DFT results

- Sr4As3 (Pbam, orthorhombic): r²SCAN+rVV10 elastic modulus c11 72.6 GPa, elastic modulus c12 20.9 GPa, elastic modulus c13 24.0 GPa, elastic modulus c22 55.3 GPa, elastic modulus c23 27.4 GPa, elastic modulus c33 82.4 GPa
- ordered Zr0.25Ti0.75Sb (R3, rhombohedral): r2SCAN meta-GGA elastic modulus c15 0.0 GPa
- Ca2Rh4GeP3 (P-4m2, tetragonal): r2SCAN meta-GGA elastic modulus c11 198 GPa, elastic modulus c12 109 GPa, elastic modulus c13 120 GPa, elastic modulus c33 229 GPa, elastic modulus c44 61.6 GPa, elastic modulus c66 62.7 GPa
- Nb3Mo4 (R-3, rhombohedral): r2SCAN meta-GGA elastic modulus c11 343 GPa, elastic modulus c12 163 GPa, elastic modulus c13 187 GPa, elastic modulus c33 322 GPa, elastic modulus c44 111 GPa, elastic modulus c14 17.4 GPa
- CrFeCo2 (P4/mmm, tetragonal): r2SCAN meta-GGA elastic modulus c11 243 GPa, elastic modulus c12 139 GPa, elastic modulus c13 124 GPa, elastic modulus c33 213 GPa, elastic modulus c44 166 GPa, elastic modulus c66 140 GPa
- Y3PtN (Cmcm, orthorhombic): r2SCAN meta-GGA elastic modulus c11 175 GPa, elastic modulus c12 71.2 GPa, elastic modulus c13 73.1 GPa, elastic modulus c22 172 GPa, elastic modulus c23 73.4 GPa, elastic modulus c33 153 GPa
- SrMgMn(PO4)2 (P-1, triclinic): r²SCAN+U elastic modulus c44 54.4 GPa, elastic modulus c55 35.5 GPa, elastic modulus c66 51.0 GPa, elastic modulus c14 11.8 GPa, elastic modulus c15 21.5 GPa, elastic modulus c16 5.8 GPa
- Ca2AlMoO6 (P21/c, monoclinic): r²SCAN+U elastic modulus c46 8.4 GPa
- ScPdZn (Cmcm, orthorhombic): r2SCAN meta-GGA elastic modulus c44 44.4 GPa, elastic modulus c55 66.8 GPa, elastic modulus c66 39.7 GPa
- Zr3Rh2PdZnAl2 (Amm2, orthorhombic): r2SCAN meta-GGA elastic modulus c44 62.2 GPa, elastic modulus c55 79.0 GPa, elastic modulus c66 71.4 GPa
- tungsten(IV) chloride (P-1, triclinic): r²SCAN+U+rVV10 elastic modulus c24 1.5 GPa, elastic modulus c25 -0.4 GPa, elastic modulus c26 10.5 GPa, elastic modulus c34 -1.0 GPa, elastic modulus c35 1.5 GPa, elastic modulus c36 0.7 GPa
- iron(III) hydrogen diphosphate (P21/c, monoclinic): r²SCAN+U elastic modulus c46 6.4 GPa
- ZnIn2O4 (Pnma): r2SCAN meta-GGA elastic modulus c11 265 GPa, elastic modulus c12 92.3 GPa, elastic modulus c13 95.0 GPa, elastic modulus c22 232 GPa, elastic modulus c23 49.4 GPa, elastic modulus c33 145 GPa
- BaCo3(P2O7)2 (P21/c, monoclinic): r²SCAN+U elastic modulus c11 149 GPa, elastic modulus c12 58.1 GPa, elastic modulus c13 66.7 GPa, elastic modulus c22 128 GPa, elastic modulus c23 58.9 GPa, elastic modulus c33 195 GPa
- MgVO3 (Cmcm): r²SCAN+U elastic modulus c11 233 GPa, elastic modulus c12 79.4 GPa, elastic modulus c13 35.9 GPa, elastic modulus c22 193 GPa, elastic modulus c23 85.8 GPa, elastic modulus c33 248 GPa
- Bi2FeO(SeO3)2Cl3 (P21/m, monoclinic): r²SCAN+U+rVV10 elastic modulus c46 -0.6 GPa
- Ca2Bi10O17 (P1, triclinic): r²SCAN+rVV10 elastic modulus c44 15.2 GPa, elastic modulus c55 2.6 GPa, elastic modulus c66 19.8 GPa, elastic modulus c14 1.2 GPa, elastic modulus c15 1.7 GPa, elastic modulus c16 5.3 GPa
- TiTaIr2 (P4/mmm, tetragonal): r2SCAN meta-GGA elastic modulus c11 471 GPa, elastic modulus c12 129 GPa, elastic modulus c13 211 GPa, elastic modulus c33 418 GPa, elastic modulus c44 115 GPa, elastic modulus c66 75.5 GPa
- Yb2Mn12P7 (P-6): r2SCAN meta-GGA elastic modulus c11 184 GPa, elastic modulus c12 32.8 GPa, elastic modulus c13 36.8 GPa, elastic modulus c33 150 GPa, elastic modulus c44 78.3 GPa
- La4PdPt2 (C2/m, monoclinic): r2SCAN meta-GGA elastic modulus c44 18.6 GPa, elastic modulus c55 14.2 GPa, elastic modulus c66 13.9 GPa, elastic modulus c15 3.8 GPa, elastic modulus c25 -4.1 GPa, elastic modulus c35 1.8 GPa
- MgMnIr4Ga2 (P4/mmm, tetragonal): r2SCAN meta-GGA elastic modulus c11 387 GPa, elastic modulus c12 116 GPa, elastic modulus c13 167 GPa, elastic modulus c33 330 GPa, elastic modulus c44 136 GPa, elastic modulus c66 84.3 GPa
- La3Au4Zn2 (Amm2): r2SCAN meta-GGA elastic modulus c11 101 GPa, elastic modulus c12 73.4 GPa, elastic modulus c13 68.5 GPa, elastic modulus c22 109 GPa, elastic modulus c23 63.0 GPa, elastic modulus c33 94.7 GPa
- Ni3AlSi (C2/m, monoclinic): r2SCAN meta-GGA elastic modulus c44 104 GPa, elastic modulus c55 73.0 GPa, elastic modulus c66 79.1 GPa, elastic modulus c15 27.6 GPa, elastic modulus c25 20.6 GPa, elastic modulus c35 -48.2 GPa
- HfTaMo4 (Cmmm): r2SCAN meta-GGA elastic modulus c11 358 GPa, elastic modulus c12 142 GPa, elastic modulus c13 187 GPa, elastic modulus c22 363 GPa, elastic modulus c23 138 GPa, elastic modulus c33 355 GPa
- K5H3S5O14 (C2/m, monoclinic): r2SCAN meta-GGA elastic modulus c11 33.7 GPa, elastic modulus c12 19.8 GPa, elastic modulus c13 13.4 GPa, elastic modulus c22 39.4 GPa, elastic modulus c23 10.0 GPa, elastic modulus c33 36.2 GPa
- potassium silver trifluoride (Pnma, orthorhombic): r2SCAN meta-GGA elastic modulus c11 66.2 GPa, elastic modulus c12 35.9 GPa, elastic modulus c13 44.5 GPa, elastic modulus c22 94.1 GPa, elastic modulus c23 36.6 GPa, elastic modulus c33 61.6 GPa
- Rh4Zn2GaSn (P4/mmm, tetragonal): r2SCAN meta-GGA elastic modulus c11 325 GPa, elastic modulus c12 123 GPa, elastic modulus c13 149 GPa, elastic modulus c33 305 GPa, elastic modulus c44 100 GPa, elastic modulus c66 76.6 GPa
- CsLiZnS2 (I-4m2, tetragonal): r2SCAN meta-GGA elastic modulus c11 77.1 GPa, elastic modulus c12 11.3 GPa, elastic modulus c13 19.0 GPa, elastic modulus c33 51.3 GPa, elastic modulus c44 19.2 GPa, elastic modulus c66 25.2 GPa
- Zn2P4O12·8H2O (P-1): r2SCAN meta-GGA elastic modulus c11 74.6 GPa, elastic modulus c12 27.7 GPa, elastic modulus c13 20.9 GPa, elastic modulus c22 59.1 GPa, elastic modulus c23 33.3 GPa, elastic modulus c33 55.2 GPa
- NiTiS2 (Pnma, orthorhombic): r2SCAN meta-GGA elastic modulus c11 173 GPa, elastic modulus c12 65.4 GPa, elastic modulus c13 58.3 GPa, elastic modulus c22 195 GPa, elastic modulus c23 78.3 GPa, elastic modulus c33 211 GPa
- Ca2LaCu4Ga2 (C2/m, monoclinic): r2SCAN meta-GGA elastic modulus c46 10.4 GPa
- C12H16FeN2O8 (C2/m, monoclinic): r²SCAN+rVV10 elastic modulus c46 1.1 GPa